Crystal; Space group; System; Method; Result
YRu; P63/mmc, no. 194; -; HSE; "electronic density of states near the Fermi level (within about 0.2 eV) 0.352 states/eV per atom; Fermi-surface average of vF 7.598 10⁵ m/s; G_VRH 41.94 GPa; Young's modulus (Voigt–Reuss–Hill average) 111.4 GPa; c11 150.3 GPa; c12 70.02 GPa"
FeIn2; Fddd; on the lattice of OsIn2; HSE; computed band gap 0.00 eV